DFT results

We ran r²SCAN on the (150) surface of La2AgN (Cmcm) and found that its surface formation energy is 0.74 J/m2.
When the (02-21) surface of PKU-5 (Al4B6O15) is calculated with r2SCAN+rVV10, the surface formation energy is 1.36 J/m2.
When cubic ordered In0.0625Ga0.9375N(310) (Im-3m) is calculated with r²SCAN, the surface formation energy is 1.21 J/m2.
We ran GGA-PBEsol on the (331) surface of Zr6Pd7Al16 (Fm-3m) and found that its surface formation energy is 1.86 J/m2.
We ran r2SCAN+rVV10 on rock-salt cadmium(II) telluride(100) and found that its surface formation energy is 0.38 J/m2.
When the (20-1) surface of Ru2O5 (C2/c) is calculated with r²SCAN, the surface formation energy is 1.09 J/m2.
When monoclinic Fe13Ge2(100) (C2/m) is calculated with r²SCAN, the surface formation energy is 2.17 J/m2.
When tetragonal Rb8Na16NbSb7Se32(301) (I-42m) is calculated with r²SCAN (remark: perhaps lowered by a distortion), the surface formation energy is 0.30 J/m2.
We ran r²SCAN on tetragonal RaCrO4(112) (I4_1/a) (treated as non-magnetic) and found that its surface formation energy is 0.37 J/m2.
We ran r²SCAN on monoclinic Hf2Ni4Cu3(130) (C2/m) (treated as non-magnetic) and found that its surface formation energy is 2.18 J/m2.
When hexagonal FeGa(0001) (P6/mmm) is calculated with r²SCAN, the surface formation energy is 1.79 J/m2.
We ran r²SCAN on the (10-11) surface of SmGeO (R-3m) and found that its surface formation energy is 0.99 J/m2.
When the (103) surface of KSrBi2 (P4/mmm) is calculated with r²SCAN (remark: perhaps lowered by a distortion), the surface formation energy is 0.31 J/m2.
When tetragonal ordered CuIn0.5Ga0.5Te2(100) (I-4) is calculated with r2SCAN+rVV10, the surface formation energy is 0.70 J/m2.
We ran r²SCAN on monoclinic LiYI4(110) (P2/c) and found that its surface formation energy is 0.13 J/m2.
We ran r²SCAN on orthorhombic Ca2Au5Zn5(001) (Pmmm) (another termination) and found that its surface formation energy is 0.96 J/m2.
We ran r²SCAN on double perovskite Sr2AlSbO6(110) and found that its surface formation energy is 1.59 J/m2.
We ran r²SCAN on cubic CeIn3(111) (Pm-3m) and found that its surface formation energy is 0.80 J/m2.
We ran GGA-PBEsol on tetragonal niobium monoarsenide(110) (I4_1md) and found that its surface formation energy is 2.18 J/m2.
When tetragonal Ti4NiBi2(110) (I4/mcm) is calculated with r²SCAN, the surface formation energy is 0.74 J/m2.
When orthorhombic NbPdSi(210) (Pnma) is calculated with r²SCAN, the surface formation energy is 1.97 J/m2.
We ran r²SCAN on hexagonal Zr3SiC2(20-21) (P6_3/mmc) and found that its surface formation energy is 2.00 J/m2.
We ran r²SCAN on the (110) surface of Nb3In (Pm-3n) and found that its surface formation energy is 2.08 J/m2.
We ran r2SCAN+D4 on the (0001) surface of ZrSeS (P3m1) and found that its surface formation energy is 0.12 J/m2.
When monoclinic La3Pd4Al7(20-1) (C2/m) is calculated with r2SCAN+rVV10, the surface formation energy is 1.39 J/m2.
When orthorhombic ordered Mg0.25Cd0.75Se(210) (Pmn2_1) is calculated with r2SCAN+rVV10, the surface formation energy is 0.47 J/m2.
We ran r²SCAN on the (001) surface of La2InO2 (I4/mmm) (remark: may be polar) and found that its surface formation energy is 0.93 J/m2.
When orthorhombic Sr2La2O5(131) (Cmcm) is calculated with r²SCAN, the surface formation energy is 0.79 J/m2.
We ran r²SCAN on triclinic Ag2CuAsO4(-111) (P1) and found that its surface formation energy is 0.49 J/m2.
We ran r²SCAN on orthorhombic ordered Ta0.5Nb0.5VNi(101) (Amm2) (treated as non-magnetic) and found that its surface formation energy is 2.89 J/m2.
We ran r²SCAN on the (221) surface of Co3Ir5 (C2/c) and found that its surface formation energy is 2.46 J/m2.
When rhombohedral Pr2Mn4Co13(11-23) (R3m) is calculated with r²SCAN, the surface formation energy is 1.74 J/m2.